{"formula": "orthorhombic Hf2FeSi", "sg": "Cmcm", "xc": "r2SCAN", "D(E) averaged from about 0.2 eV below to about 0.2 eV above EF [states/eV per atom]": 0.409, "spin polarisation near the Fermi level [%]": 11.33, "largest local magnetic moment (spin contribution) [μ_B]": 1.218}
{"formula": "monoclinic Ge2SnSe2Te2", "sg": "C2/m", "xc": "r2SCAN+rVV10", "remark": "doubtful: it relaxed to a cell whose proportions differ from the given one's by over 8%", "D(E) averaged from about 0.2 eV below to about 0.2 eV above EF [states/eV per atom]": 0.240}
{"formula": "orthorhombic W4N3", "sg": "Cmmm", "xc": "r2SCAN", "D(E) averaged from about 0.2 eV below to about 0.2 eV above EF [states/eV per atom]": 0.343}
{"formula": "orthorhombic rhodium pernitride (RhN2)", "sg": "Pnnm", "case": "ε_[010] = +0.8%, uniaxial", "xc": "PBEsol", "D(E) averaged from about 0.2 eV below to about 0.2 eV above EF [states/eV per atom]": 0.479, "elastic strain energy [meV atom⁻¹]": 1.016, "uniaxial stress (tension positive) [GPa]": 5.117}